First-principles data

1. RuAl2 (I4/mmm), Ti substituting for Al, 1 in 18: PET-OMat-S (machine-learned potential) substitutional energy 0.59 eV
2. Mo7W5 (P2/m), substitutional vanadium on the molybdenum site (site 4 of 4), 1 out of 14: optB88-vdW (remark: doubtful: it includes the strain energy of another functional's geometry) substitutional energy -0.47 eV
3. Al3Ga4Sb7 (R3), Cd_Ga (site 2 of 2), 1 out of 8: r2SCAN substitutional energy 0.81 eV
4. YSi2 (P6/mmm), Al substituting for Si, 1 in 24: rMS-RPBEl (remark: doubtful: it includes the strain energy of another functional's geometry) substitutional energy -0.24 eV
5. VNbSb4 (Cm), Ta_Nb, 1 out of 6: r2SCAN substitutional energy 0.43 eV
6. CdBeSi2As4 (I-4), Al_Cd, 1 out of 4: AM05 (remark: doubtful: it includes the strain energy of another functional's geometry) substitutional energy 0.21 eV
7. tetra-auricupride (CuAu), Mo_Cu, 1 out of 16: vdW-DF2 (remark: doubtful: it includes the strain energy of another functional's geometry) substitutional energy 1.54 eV
8. Al5Ru (I4/mcm), Pt_Ru, 1 out of 8: LDA (remark: doubtful: it includes the strain energy of another functional's geometry) substitutional energy -1.06 eV